Computed values

| crystal | system | theory | frequency at which the normalised accumulated lattice thermal conductivity reaches 50% [cm^-1] | frequency at which the normalised accumulated lattice thermal conductivity reaches 90% [cm^-1] |
|---|---|---|---|---|
| B11 CuTi | at 300 K | DFT (r2SCAN) | 95 | 195 |